Calculated properties

gaseous Ge(tBu)Cl3, name: (tert-butyl)trichlorogermane | binary-encounter-Bethe (BEB) theory on Hartree-Fock orbitals with an ωB97M-V threshold (remark: this method missed its lab check) | peak total electron-impact ionization cross section: 21.7 Å²
amorphous indium gallium zinc oxide with an atomic ratio of In:Ga:Zn = 2:3:1, Zn atom (bonded to 4 O; 2.93 Å from the defect) at an O vacancy holding one H (charge -1; as H on metal; the missing O was bonded to 3 In; nearest metals In at 1.8 Å, In at 2.3 Å, In at 2.5 Å, Zn at 2.9 Å and Ga at 3.0 Å) | HSE06 on r2SCAN geometries (remark: such values missed their lab check; a learned potential made the glass; metals trap two of the electrons, and in HSE06 such forms are almost never as stable as charge +1) | quadrupole coupling C_Q of ⁶⁷Zn: 29.7 MHz
SiO2(101) (α-cristobalite, 4.9 single silanols/nm²), reaction O-Mg(C5H5)* + H2 → O-MgH* + CpH (co-reactant's ligand exchange; following O-H* + MgCp2 → O-Mg(C5H5)* + CpH; the grafted Mg is bonded to one O and one OH of the surface), 1.63 nm² cell | transition-state theory on rev-vdW-DF2//r2SCAN+rVV10 (remark: r2SCAN+rVV10 missed its lab check on barriers; the products lie above the transition state) | log10 of the rate of crossing the barrier in s⁻¹ (from the gas at 1 Torr, per free site, 100 °C): -10.3 | log10 of the rate of crossing the barrier in s⁻¹ (from the gas at 1 Torr, per free site, 200 °C): -7.3 | log10 of the rate of crossing the barrier in s⁻¹ (from the gas at 1 Torr, per free site, 300 °C): -5.4 | log10 of the rate of crossing the barrier in s⁻¹ (from the gas at 1 Torr, per free site, 400 °C): -4.1
GaAs [F-43m], manganese on the gallium sublattice at the Ga-core Lomer dislocation, Burgers vector 1/2⟨110⟩, line along ⟨110⟩, glide plane (001), core structure: 5/7 ring, one defect per 16.0 Å of line | HSE06 on r2SCAN geometries (remark: the same calculation in r2SCAN missed its lab check in Si; may be much too strong, as the cell's other dislocations add to the shear; the crystal between the cell's cores is strongly sheared) | binding energy to the dislocation (positive if they attract, charge 0): 0.60 eV
second transition state for hydrolysis of the Si–N bond in the SiCN cluster model Si(OH)3-N(CH3)SiH3 in water, 3 further explicit waters, in pure water, associative path; at this point: Si-N breaks and 3 H transfers | ωB97M-V/SMD//B3LYP-D4 | Si-N Wiberg bond order (bond to the leaving group): 0.21 | intrinsic atomic orbital charge on the central Si: 1.85 e | intrinsic atomic orbital charge on the leaving N: -0.82 e
O penetration into Cu(100), the most weakly bound atom of an adsorbed layer of 5.1 O atoms/nm² (3 per cell), with the others left on the surface, from its most stable site on the surface to that up to 2.15 Å deep | RPBE + harmonic transition-state theory on rescaled rev-vdW-DF2 geometries and vibrations (remark: not checked against measurements) | log10 of the rate constant in s⁻¹ (200 °C): -4.5 | log10 of the rate constant in s⁻¹ (300 °C): -1.4 | log10 of the rate constant in s⁻¹ (400 °C): 0.7
4H-SiC, pair made of interstitial hydrogen and an arsenic substitutional on silicon, on the quasi-cubic site of Si, net spin 0 μB at charge +2 and 1 μB at charge +1, in a metastable form at charge +2 | r²SCAN (remark: one charge is never the lowest (negative U); the pair isn't bound at some charges; such values missed their lab check) | relaxation energy (charge +2, from the geometry of charge +1): 1.24 eV
Zr_Si at the CoSi2(111) (Si-terminated)/TaN(0001) (WC-type, Ta-terminated) coincidence interface, one solute atom per 0.86 nm², matched at 7:12 surface cells, rotated by 10.9°, TaN strained by -2.2% and -2.2% | r²SCAN (remark: not checked against measurements; an idealized interface, with no sites tried inside the TaN; the conductor would break within itself first) | free-surface segregation energy from a substitutional site in bulk CoSi2 (negative if bound) (solute on the CoSi2 fracture surface): -1.00 eV
W2C [P-31m], vacancy-assisted zirconium migration, on W's site, paired with a vacancy of W | optB86b-vdW on r2SCAN geometries (remark: not checked against measurements; activation energies built on it missed their lab check) | migration barrier (within the (001) plane): 3.06 eV | upper bound on the migration barrier (in all three dimensions): 3.16 eV | top of the highest hop in which the guest moves (above the lowest guest-vacancy pair): 2.66 eV
an extra Ni atom in amorphous MgSiO3, charge +3, Fermi level at mid-gap, mean over cells' lowest sites | r²SCAN (remark: not checked against measurements; a learned potential made the glass; charge or spin leaves the guest in some cells; the glass settled further in some cells) | solution energy (against bulk Ni): 4.93 eV | solution energy (against a free Ni atom): 0.34 eV
SiH3SiHSiH3 adsorbed on Si-terminated CoSi2(111) precovered with 3.4 acac per nm², 1.49 nm² cell, acac: acetylacetonate | rev-vdW-DF2 (remark: the surface itself rearranges; the layer rearranges into a higher form than its reference, and a lower one may exist; the layer has a lower arrangement that the search missed) | net Bader charge on the adsorbate: -0.08 e | work function change on adsorption: 0.05 eV | highest harmonic wavenumber of the adsorbate: 2253 cm-1
gas-phase conversion of SiH2I2 to SiH2ISiCl3 via silylation by SiHCl3 with release of HI | ωB97X-D3(BJ) | Si-Si distance (new bond in the first product): 2.31 Å | Si-Si Mayer bond order (new bond in the first product): 0.92 | Hirshfeld charge on the Si at the reaction site in the first product: 0.19 e | H-I distance (new bond in the second product): 1.61 Å | H-I Mayer bond order (new bond in the second product): 0.99
aqueous conversion of [Pb(C3H4N2)2(H2O)4]²⁺ (distorted pentagonal pyramidal, singlet, ligand bound by 2 ring N, protonated at ring N ×2) to [Pb(C3H4N2)2(H2O)3]²⁺ (square pyramidal, singlet, ligand bound by 2 ring N, protonated at ring N ×2), balanced by liquid water; ligand, in any protonation state: pyrazole | LC-ωPBE-D3(BJ)/SMD//B3LYP-D4 with no outer waters (remark: not checked against measurements) | standard Gibbs energy change at 25 °C: -16.6 kJ/mol
sphalerite ZnTe, bismuth substitutional on zinc, in its lowest form at each charge | HSE (remark: not checked against measurements) | relaxation volume (charge -1, Fermi level at the valence band top): 29.9 Å³ | relaxation volume (charge -1, Fermi level at the conduction band bottom): 12.4 Å³ | slope of the formation energy with tensile biaxial strain in the (001) plane (charge -1, Fermi level at the valence band top, minimum over orientations): -91 meV/% | slope of the formation energy with tensile biaxial strain in the (001) plane (charge -1, Fermi level at the valence band top, maximum over orientations): -64 meV/% | slope of the formation energy with tensile strain under uniaxial stress along [110] (charge -1, Fermi level at the valence band top, minimum over orientations): -49 meV/% | slope of the formation energy with tensile strain under uniaxial stress along [110] (charge -1, Fermi level at the valence band top, maximum over orientations): -29 meV/%
amorphous HfO2 with 6.7 OH per nm², C atom (in a molecule with no bond to the surface; bonded to H, 2 C and Ru; one of 8 alike) of intact adsorbed Ru(EtCp)2, coverage 0.84 per nm² | r2SCAN+rVV10 (remark: one small patch, and a learned potential made the glass) | bond length C-H: 1.08 Å | bond length C-C: 1.43 Å | bond length C-Ru: 2.19 Å | height above the adsorbate-free surface's top heavy atom: 1.6 Å
NH adsorbed on Al-terminated Ni2Al3(10-11) | rev-vdW-DF2 (remark: this method missed its lab check) | formation energy (against NH3(g) and H2(g)): -1.26 eV
vacancy on an inner site of S in free-standing monolayer TiS3 | r2SCAN+rVV10+SOC (remark: a shallow level, mostly set by the cell's size; depends on the cell's size; the same atoms are lower as another defect; such values missed their lab check) | transition level above valence band (+1/0): 0.30 eV | transition level below conduction band (+1/0): 0.22 eV
reaction Rh(EtCp)(chd)* + O* → Rh(cyclo[CH2CHCHCHCHCH])(EtCp)* + OH* on Rh(100), chd: 1,3-cyclohexadiene | rev-vdW-DF2 | C-H distance in the transition state (breaking bond): 1.45 Å | H-O distance in the transition state (forming bond): 1.18 Å | magnitude of the transition state's imaginary frequency (rigid slab): 1282 cm-1 | net Bader charge on the adsorbate in the transition state: -0.41 e | zero-point correction to the forward barrier: -0.14 eV
bare Ir(111), band of the umbrella of CH3 bonded to C (mixed with the antisymmetric deformation of CH3 bonded to C; one mode per cell) at the reacting site after the step Pt(MeCp)Me3 → Pt(MeCp)Me2* + Me*, 1.0 nm² cell | rev-vdW-DF2 (remark: not checked against measurements; other bonds also changed, which the equation doesn't show; the product may have lower forms) | infrared intensity (per cell, field normal to the surface): 1.8 km/mol
underdense amorphous InGaZnO4 of density 5.53 g/cm³, In atom (neighbours O at 2.07, 2.09, 2.14 and 2.27 Å; H at 1.98 Å; nearest metal Zn at 3.17 Å; 1.98 Å from the defect) at an O vacancy with one H 2.6 Å away (charge -1; as H on metal; the missing O was bonded to 2 In and 1 Zn; the metals nearest to the vacant site are In at 1.5 Å, In at 1.9 Å, Zn at 3.3 Å, Zn at 3.4 Å and Zn at 3.5 Å) | r²SCAN (remark: such values missed their lab check, which had only other elements; a learned potential made the glass; the structure isn't a minimum in HSE06; metals trap two of the electrons, and in HSE06 such forms are almost never as stable as charge +1) | quadrupole coupling C_Q of ¹¹⁵In: -248 MHz | field-gradient asymmetry η: 0.41
Ge on Ta's site in amorphous Ta50Si20N30, mean over sites | PBEsol on r2SCAN geometries (remark: not checked against measurements; a learned potential made the glass; only 2 sites gave a value; sites were chosen for an easy hop of the host's atom) | barrier to hop into a neighbouring Ta vacancy: 0.67 eV
Ag [Fm-3m], interstitial nitrogen, under 1 bar each of NH3 and H2, if no compound forms | r²SCAN (remark: this method missed its lab check on heats of solution) | log10 of the solubility in N atoms per host atom (100 °C): -50.2 | log10 of the solubility in N atoms per host atom (400 °C): -27.1 | log10 of the solubility in N atoms per host atom (800 °C): -16.2
amorphous Na2Si2O5, reaction Na-O + H2 → Na-H + H-O of one molecule with one Na-O bond, at one 2.41 Å bond picked for a low transition state, with the attacked Na bonded to 4 O, and the leaving O to 1 Si and 4 Na at angles of 76°, 89°, 112° and 137° to the bond, at the transition state | r2SCAN+rVV10 (remark: a learned potential made the glass; other bonds change too) | imaginary wavenumber with the rest of the glass held still: 389 cm-1 | distance from the attacked Na to the leaving O: 3.06 Å | distance from the attacked Na to the molecule's attacking H: 2.12 Å | distance from the molecule's attacking H to the transferred H: 2.71 Å | distance from the leaving O to the transferred H: 0.96 Å
TSA/clean Ti(0001), coverage 0.84 per nm², reacted: split into Si3NH3 (on Ti) and 6 × H (on Ti), 6 Si-H bonds opened | r2SCAN+rVV10 (remark: may include a change of the slab's magnetic state; the slab's magnetism is unchecked; the slab's magnetism is probably much exaggerated) | work function change on adsorption: 0.16 eV | magnitude of the adsorbate's Hirshfeld spin moment: 0.20 μB
ordered Hf0.5Zr0.5O2 [Pc], pair made of a tungsten substitutional on hafnium and an aluminum substitutional on hafnium, polar orthorhombic phase, Hf and Zr in alternate (001) planes, charge -2, spin 3/2, about C1 symmetry, nucleus: Al with 6 O at 1.87 to 2.12 Å, part of the defect, 3.71 Å from the atom with the most spin | r2SCAN on HSE06 geometries | quadrupole coupling eQVzz/h of ²⁷Al: -6.96 MHz | net spin on the atom (in its Voronoi cell): 0.002 electrons
PtAl2 [Fm-3m], Si dissolved, rich limits set by the pure elements or spontaneous vacancies, ignoring other compounds | optB86b-vdW on r2SCAN geometries (remark: the same calculation in r2SCAN missed its lab check) | equilibrium activation energy of diffusion by Al vacancies, from its most stable site (Pt-rich): 2.23 eV | equilibrium activation energy of diffusion by Al vacancies, from its most stable site (Al-rich): 4.73 eV
Zr_Si in IrSi(011) (Si termination, depth 2.7 Å), axes b < a < c | rev-vdW-DF2 (remark: this method missed its lab check on pure metals; a whole plane shifted sideways, so it may depend on the slab's size) | substitution energy (Zr taken from solid Zr, Si returned to solid Si): -0.02 eV
amorphous In-Zn oxide (In:Zn = 2:1), O atom (bonded to 3 In and 1 Zn; 2.85 Å from the defect) at an O vacancy holding two H (charge +2; as one H on metal and a hydroxyl; the missing O was bonded to 2 In and 2 Zn; nearest metals Zn at 2.2 Å, In at 2.2 Å, Zn at 2.3 Å, In at 2.6 Å and In at 2.9 Å) | LAK on r2SCAN geometries (remark: such values missed their lab check; a learned potential made the glass; includes a lasting rearrangement of the glass) | quadrupole coupling C_Q of ¹⁷O: -3.61 MHz
adsorbate-free Si(100) with tilted dimers in a p(2×2) arrangement, band of the C-H stretch of CH3 bonded to N (mixed with the antisymmetric C-H stretch of CH3 bonded to N; the higher in wavenumber of 2 such; one mode per cell) at the reacting site after the step HfCp(NMe2)3 → Hf(C5H5)(NMe2)2* + NMe2*, 1.2 nm² cell | r2SCAN+rVV10 (remark: the product may have lower forms) | harmonic wavenumber: 2988 cm-1 | anharmonic wavenumber (Morse estimate): 2850 cm-1 | harmonic wavenumber with D in place of H: 2205 cm-1
amorphous In-Ga mixed oxide with a molar In-to-Ga ratio of 1:1, In atom (bonded to 5 O; 3.07 Å from the defect) (the higher in coupling of 2 such) at interstitial H (charge -1; as H on metal; nearest metals Ga at 1.7 Å, Ga at 2.0 Å, In at 3.1 Å, In at 3.1 Å and In at 3.3 Å) | HSE06 on r2SCAN geometries (remark: such values missed their lab check, which had only other elements; a learned potential made the glass; usually not the lowest form at this charge) | quadrupole coupling C_Q of ¹¹⁵In: 192 MHz
the gas-phase dissociative ionization e⁻ + PhCF3 → Ph + CF3⁺ + 2 e⁻, parent molecule: trifluoromethylbenzene | CCSD(T)//ωB97X-D3(BJ) | thermochemical threshold energy at 0 K: 13.79 eV
adsorbed cyclo[C(CH3)(SiCl)CHCHCHCH] → adsorbed methylcyclopentadienyl + adsorbed SiCl on HfSi(210), Si-terminated, axes b < c < a | harmonic transition-state theory on RPBE//rev-vdW-DF2 (remark: a lower path, on which other bonds change too, may exist) | log10 of the forward rate constant in s⁻¹ (200 °C): 6.5 | log10 of the forward rate constant in s⁻¹ (300 °C): 7.7 | log10 of the forward rate constant in s⁻¹ (400 °C): 8.5 | log10 of the backward rate constant in s⁻¹ (300 °C, per site at unit coverages): 5.3